DFT results

1. CH3C(C)C(CH2)O_ads on ruthenium (0001): rev-vdW-DF2 (remark: this method missed its lab check) formation energy relative to CH4(g), H2O(g) and H2(g) 3.81 eV